First-principles data

crystal & space group & case & functional & remark & result \\
\hline
amorphous In-Ga-Zn oxide (In:Ga:Zn = 4:2:3) & - & O atom (neighbours Ga at 1.80 Å (which has 4 O), Zn at 2.02 Å (5 O), In at 2.05 Å (5 O)), defect-free, quenched sample 5, 1 eV broadening, energy scale calibrated to ZnO's measured peak & LAK with a full core hole on r²SCAN geometries & such values missed their lab check; a learned potential made the glass & onset energy of the oxygen K-edge NEXAFS spectrum at the 0.25 Mb level 531.27 eV; intensity-weighted mean energy of the O K-edge absorption (528–548 eV) 538.98 eV; O K-edge NEXAFS peak position (1st of 4) 533.8 eV; O K-edge absorption peak energy (2nd of 4 peaks) 536.1 eV; photon energy at the 3rd of 4 O K-edge absorption maxima 538.0 eV; location of the 4th of 4 maxima in the O K-edge absorption cross-section 540.7 eV \\
zb-Zn₀.₆₇Mg₀.₃₃O:Sc with Sc on 12.5% of cation sites and compensating cation vacancies on 6.25% & - & zero stress, one Zn₂₃Mg₁₆Sc₆O₄₈ special quasirandom structure (SQS) & r²SCAN & the same calculation in HSE06 missed its lab check & theoretical E_gap (counting any defect levels) 2.08 eV \\
reaction Ni(iPr-amd)2* → Ni(iPr-amd)* + iPr-amd* on Al/Ni-terminated NiAl(110) precovered with 21.9 Ni per nm² & - & 1.64 nm² cell, iPr-amd: N,N'-diisopropylacetamidinate & optB88-vdW//rev-vdW-DF2 & the same calculation in rev-vdW-DF2 missed its lab check on clean surfaces' barriers; the barrier may be far too high, as the path may not begin at the reactant's lowest pose; the surface itself rearranges; the program warned about an electronic state & forward activation barrier from the adsorbed reactant 0.54 eV; transition-state energy referenced to the vapour-phase reactant -4.26 eV \\
amorphous In-Ga-Zn oxide (In:Ga:Zn = 1:4:1) & - & In atom (bonded to 6 O; 2.77 Å from the defect) at an O vacancy with one H 2.6 Å away (charge -1; as H on metal; the missing O was bonded to 1 In and 2 Ga; the metals nearest to the vacant site are Ga at 1.4 Å, In at 1.9 Å, Ga at 2.1 Å, Zn at 3.1 Å and Ga at 3.4 Å) & r²SCAN & such values missed their lab check, which had only other elements; a learned potential made the glass; metals trap two of the electrons, and in HSE06 such forms are almost never as stable as charge +1 & ¹¹⁵In NMR quadrupolar coupling parameter C_Q 169 MHz; asymmetry η_Q of the quadrupole coupling tensor 0.41 \\
α-cristobalite SiO2(101) with 4.9 single silanols per nm² & - & band of the O-H stretch of weakly hydrogen-bonded OH bonded to Si (the higher in wavenumber of 2 such; 2 modes per cell) at the reacting site before the step O-H* + GaMe3 → O-GaMe2* + CH4, 1.6 nm² cell & PBEsol & - & mean bond distance of the stretching bonds 0.979 Å \\
CH3F adsorbed on bare monoclinic HfO2(-111) & - & coverage 0.76 per nm², intact & rev-vdW-DF2//r²SCAN+rVV10 & not checked against measurements & E_ad (negative values indicate attraction to the surface) -0.64 eV \\
gas-phase formation of GeH(CH₃)₃ and AlH(CH₃)₂ from GeH₂(CH₃)₂ and Al(CH₃)₃ via ligand exchange & - & - & r²SCAN-D4//ωB97X-D3(BJ) & not checked against measurements & ΔH_rxn at 298 K 14.8 kJ/mol \\
β-Si₃N₄(0001) functionalized with NH₂ at 6.0/nm² and NH at 6.0/nm² & - & band of the bend of NH bonded to two Si (the higher in wavenumber of 2 such; 2 modes per cell) at the reacting site before the step N-H* + MoCl5 → N-MoCl4* + HCl, 1.5 nm² surface cell & r²SCAN+rVV10 & not checked against measurements & out-of-plane IR intensity per cell 29 km/mol \\
ZrN & Fm-3m & cleavage on the (210) plane, cut between atomic planes 1.03 Å apart, with Zr and N outermost on both sides & r²SCAN & not checked against measurements; r2SCAN probably overstates the clean faces' magnetism & relaxed cleavage energy (sum over both faces, 1×1 cell) 4.55 J/m²; unrelaxed work of separation (both surfaces combined) 5.19 J/m²; maximum traction under rigid separation 36.3 GPa; displacement jump at peak traction 0.53 Å; unrelaxed work of separation per bond broken 1.27 eV \\
inward hopping of N atoms at the stepped (101̄5) facet of Ru & - & θ_N = 4.9 nm⁻² (5 atoms/cell), least-bound adatom, IS: lowest on-surface minimum, FS: lowest subsurface minimum at depth ≤ 2.15 Å, rest of the adlayer still adsorbed & rev-vdW-DF2 & not checked against measurements; a lower route may have been missed & E_a (overall, without ZPE) 1.69 eV; change in the energy barrier on including zero-point energy -0.02 eV; kinetic prefactor (300 °C) 7.7e+12 s⁻¹ \\
MoCl₄ on the (110) surface of molybdenum precovered with 10.7 NH species per nm² & - & supercell area of 1.12 nm² & rev-vdW-DF2 & this method missed its lab check on clean surfaces; an adsorbed state may be short-lived; it may split as it lands & shift in adsorption energy vs. the clean surface (positive if weaker) 2.62 eV \\
2H-aluminium nitride & - & technetium substituting for aluminum (Tc_{Al}), charge +2, spin 1, about C3v symmetry, nucleus: Tc with 4 N at 1.89 to 1.94 Å, part of the defect and with the most spin & r²SCAN on HSE06 geometries & - & integrated spin magnetization in the atom's Voronoi volume 1.423 electrons \\
pristine (001) facet of C54-type TiSi₂ & - & surface Ti atom (bonded to 8 Si, and to Cl and Al of the adsorbate; 0.1 Å above the adsorbate-free surface's top heavy atom) beside reacted AlMeCl2 (inserted into a surface bond), coverage = 0.64/nm2 & r²SCAN+rVV10 & the thin slab distorts; the surface is metastable, as it has a lower form; other products may be lower & length of the shortest titanium–silicon bond 2.55 Å; longest Ti-Si bond distance 2.86 Å; Ti–Cl(ads) bond length 2.55 Å; Ti–Al(ads) bond length 3.10 Å \\
wurtzite gallium(III) nitride & - & manganese–boron complex (Mn_{Ga}–B_{Ga}), charge +1, spin 3/2, about C1 symmetry, nucleus: N with 1 Mn at 1.88 Å and 3 Ga at 2.00 to 2.01 Å, 1.88 Å from the atom with the most spin & r²SCAN on HSE06 geometries & in a test radical the isotropic part was over 25% off the all-electron value & ¹⁴N isotropic hyperfine coupling constant -2.09 MHz; ¹⁴N dipolar HFCC A_dip (A∥ = A_iso + 2A_dip) -1.82 MHz \\
Si-O bond-breaking step in wet etching of Hf silicate by aqueous HF₂⁻ (cluster model SiF₃-OHf(OH)₃) & - & microsolvated by 3 extra waters, 1 mol/L etchant, associative route & ωB97M-V/SMD//B3LYP-D4 & this method missed its lab check; includes the metal's uptake of water; the metal may hold too few waters; forms with a further bridge, which can be much lower, were left out & electronic energy change on forming the reactant complex from the isolated reactants -133.6 kJ/mol; relative electronic energy of TS1 (Si–F bond forming, separated reactants = 0) -125.4 kJ/mol; ΔE_elec of the first intermediate (adduct) vs. separated reactants -165.1 kJ/mol; TS2 electronic energy relative to separated reactants (Si-F bond forming, H transfer) -115.8 kJ/mol; electronic energy of the second reaction intermediate (adduct) measured from the reactants at infinite separation -166.3 kJ/mol; electronic energy of TS3 (2 H transfers) relative to the separated reactants -131.7 kJ/mol \\
elementary step CFO* + * → CO* + F* on Ir(100) & - & - & harmonic transition-state theory on optB88-vdW//rev-vdW-DF2 & the same calculation in rev-vdW-DF2 missed its lab check on barriers & 200 °C forward rate constant, log10(k/s⁻¹) 9.4; 300 °C forward rate constant, log10(k/s⁻¹) 10.1; 400 °C forward rate constant, log10(k/s⁻¹) 10.6; log₁₀(k_−1/s⁻¹), reverse step, per site with θ = 1 for each reacting adsorbate, T = 300 °C 1.8 \\
oxygen interstitial (O_i) in amorphous In-Ga oxide with In:Ga = 2:1 & - & site hosting a peroxide anion at net defect charge 0, cation–O distances 2.07 Å (Ga), 2.31 and 2.55 Å (both In) for one atom, 2.14 and 2.19 Å (both In) for the other & HSE06 & a learned potential made the glass; not checked against measurements, and a related check on crystals missed; the RPA puts such levels lower in energy; one site in one model & (0/2−) defect level below the bottom of the conduction band 0.79 eV \\
clean anatase TiO₂(101) & - & O atom (in C9H21O3Ti; bonded to C and Ti, and to Ti of the surface; one of 2 alike) of the adsorbed product of the step Ti(OiPr)4 → Ti(OiPr)3* + OiPr*, coverage = 0.86/nm2 & HSE06 ΔSCF on r²SCAN+rVV10 geometries & not checked against measurements; the product may have lower forms & O 1s core-level shift (CLS) vs. O bonded to C and Ti in gas-phase Ti(OiPr)4 0.75 eV \\
CH₂CHC(ads) on Ti₅Si₃(0001) with Si/Ti termination & - & - & r²SCAN+rVV10//rev-vdW-DF2 & the same calculation in rev-vdW-DF2 missed its lab check; run without spin, with rev-vdW-DF2's change with spin added; the program warned about an electronic state & energy of formation from CH₄(g) and H₂(g) 2.37 eV \\
amorphous phase of In-Ga-Zn-O with 1:1:2 cation stoichiometry & - & In atom (bonded to 5 O; to 6 O without the defect; 2.02 Å from the defect) at an O vacancy with one H 2.4 Å away (charge -1; as H on metal; the missing O was bonded to 1 In, 1 Ga and 2 Zn; the metals nearest to the vacant site are Zn at 1.5 Å, Zn at 1.6 Å, In at 2.0 Å, Ga at 3.0 Å and Ga at 3.6 Å) & LAK on r²SCAN geometries & such values missed their lab check, which had only other elements; a learned potential made the glass; it may ionize in a larger cell; metals trap two of the electrons, and in HSE06 such forms are almost never as stable as charge +1; includes a lasting rearrangement of the glass & ¹¹⁵In NMR quadrupolar coupling parameter C_Q -312 MHz \\
Ge DB with Ge_2O backbonding near the GeO₂/Ge(001) interface & - & 0.9 Å into the Ge from interface 1, total charge 0, reaction: among the atoms of Ge-H + HCl, a step that breaks Ge-H and O-H and forms Ge-Cl and H-H & HSE06 & one path at one site in one model; the products have a lower arrangement; not checked against measurements & energy change of the reaction (products minus reactants) 1.06 eV \\
amorphous phase of In-Ga-Zn-O with 2:1:3 cation stoichiometry & - & Zn atom (bonded to 5 O at 1.96 to 2.19 Å), pristine, quenched model 5 & LAK on r²SCAN geometries & such values missed their lab check; a learned potential made the glass & ⁶⁷Zn quadrupolar coupling constant C_Q 7.4 MHz \\
InGaZnO₄ in a low-density amorphous state at 5.24 g/cm³ & - & O atom (of a hydroxyl; neighbours Zn at 1.90 Å (which has 4 O), In at 2.14 Å (5 O); H at 0.972 Å; 0.97 Å from the defect) at interstitial H (charge +1; as a hydroxyl; nearest metals Zn at 2.5 Å, In at 2.7 Å, Zn at 3.0 Å, Zn at 3.1 Å and Ga at 3.4 Å) & r²SCAN with a full core hole & such values missed their lab check; a learned potential made the glass; includes a lasting rearrangement of the glass & oxygen K-edge absorption threshold shift ΔE relative to the same atom in the absence of the defect 1.71 eV; O K-edge XANES centroid shift (same atom, with defect minus without) 0.72 eV \\
3C-carborundum & F4̄3m & iron substituting for silicon (Fe_{Si}), 1 × 10^20 defects per cm^3, each with charge +2 and 2 unpaired electrons, no phonon scattering by free carriers & HSE06 (partly with r²SCAN force constants) + T-matrix and Boltzmann transport & the same calculation in r2SCAN missed its lab check on dopants that give free carriers; leaves out scattering by the defect's spin or reorientation; may not be converged in the phonon mesh; from a small supercell, whose images affect the defect strongly & lattice thermal conductivity κ_L at 300 K in the mass-only approximation for defect scattering 337 W m⁻¹ K⁻¹ \\